Simulation summary

Crystal & Space group & Theory & Average nearest-neighbor distance around Ge (CN = 4) [angstrom] \\
\hline
ordered MgGe$_{0.5}$Si$_{0.5}$N$_{2}$ & P2$_{1}$ & DFT-PBE & 1.877 \\